compound & system & functional & remark & base-10 logarithm of the per-site net rate in s⁻¹ at 150 °C, assuming no competing reactions & base-10 logarithm of the per-site net rate in s⁻¹ at 250 °C, assuming no competing reactions & base-10 logarithm of the per-site net rate in s⁻¹ at 350 °C, assuming no competing reactions & base-10 logarithm of the per-site net rate in s⁻¹ at 450 °C, assuming no competing reactions \\
\hline
a-SiO$_2$ (F coverage: 4.1 nm⁻²) & reaction F* + BuSH → SBu* + HF (BuSH = butanethiol), 1.45 nm² cell, gas at 10 Pa & transition-state theory on rev-vdW-DF2//r2SCAN+rVV10 & this method missed its lab check on sticking probabilities; one patch of a glass that a learned potential made; the slab has a lower form; with estimated vibrations & -13.6 & -11.1 & -9.4 & -8.1 \\